Calculated properties

gaseous Hf(O)H (name: hydridooxohafnium) was studied in ωB97X-D3(BJ), where its harmonic vibrational frequency of mode 1 of 3 (ascending order) equals 519 cm-1, its harmonic vibrational frequency of mode 2 of 3 (ascending order) equals 976 cm-1 and its harmonic vibrational frequency of mode 3 of 3 (ascending order) equals 1685 cm-1.
Migration of the Be interstitial in alpha-Al₂O₃ (path: the lowest for long-range travel, charge +2) was studied in HSE06 (remark: not checked against measurements), where its migration barrier E_m equals 1.69 eV, its volume of migration, defined as +∂E_m/∂p equals 4.2 Å3, its strain derivative of the migration barrier for biaxial strain in the (001) plane (tensile positive) equals -277 meV/%, its minimum strain derivative of the migration barrier over orientations, uniaxial stress along [100] (tensile strain positive) equals -123 meV/% and its maximum strain derivative of the migration barrier over orientations, uniaxial stress along [100] (tensile strain positive) equals -45 meV/%.
Within ωB97M-V//ωB97X-D3(BJ), gaseous FeOBr (name: bromooxoiron) (remark: not checked against measurements; the double hybrid and the other functionals disagree) is found to have an adiabatic ionisation energy of 10.29 eV.
An O atom (bonded to 1 In and 3 Ga; to 1 In and 2 Ga without the defect; 2.88 Å from the defect) at interstitial H (charge -1; as a hydroxyl; nearest metals In at 2.3 Å, Ga at 2.5 Å, In at 2.5 Å, Ga at 2.8 Å and Zn at 3.0 Å) in a-InGaZnO₄ (cooling rate 3 K/ps) was studied in r2SCAN (remark: such values missed their lab check; a learned potential made the glass; metals trap two of the electrons, and in HSE06 such forms are almost never as stable as charge +1), where its nuclear quadrupole coupling constant C_Q of ¹⁷O equals 1.76 MHz and its EFG tensor asymmetry equals 0.63.
Within PBE0-D3(BJ)//ωB97X-D3(BJ), gaseous MoO (name: molybdenum monoxide) (remark: the triplet is spin-contaminated, so the true gap may differ much) is found to have a ΔE(quintet → triplet) excluding zero-point energy of 0.47 eV.
Within CCSD(T)//PBE0-D3(BJ), the gas-phase reaction S(OEt)2 → SH(OEt) + MeCHO (remark: not checked against measurements) is found to have a reaction enthalpy ΔH_r at T = 298 K of 15.0 kJ mol⁻¹.
Within LDA, zinc blende AlN with Zn on 12.5% of the cation sites and Ti on 12.5% of the cation sites (stress-free, one quasi-random Al36Zn6Ti6N48 cell) (remark: not checked against measurements) is found to have an a-axis lattice parameter of 4.388 angstrom.
Within transition-state theory on rev-vdW-DF2//r2SCAN+rVV10, the reaction Ru(dmbd)(CO)3 → Ru(dmbd)(CO)2* + CO* (Ru(dmbd)(CO)3 = tricarbonyl(2,3-dimethylbutadiene)ruthenium) on clean Co(0001) surface (0.84 nm² cell, gas at 10 Pa) (remark: this method missed its lab check on sticking probabilities) is found to have a log10 of the net turnover frequency in s⁻¹ at 150 °C, neglecting competing reactions of 4.2, a log10 of the net turnover frequency in s⁻¹ at 250 °C, neglecting competing reactions of 4.1, a log10 of the net turnover frequency in s⁻¹ at 350 °C, neglecting competing reactions of 4.1 and a log10 of the net turnover frequency in s⁻¹ at 450 °C, neglecting competing reactions of 4.0.